compound  case  functional  remark  desorption energy of the gaseous product [eV]
β-Si3N4(10-10) slab capped with 4.5 NH2/nm² and 4.5 NH/nm²  etch step (*N)3Si(OH) + H2O(g) + H2O(g) → (*N)2Si(OH)2 + *NH + H2O(g) (H2O breaking the Si-N back bond, with a second H2O as the proton's relay), supercell cross-section 1.32 nm²  rev-vdW-DF2//r²SCAN+rVV10  not checked against measurements; a better way to the gas may need less  0.29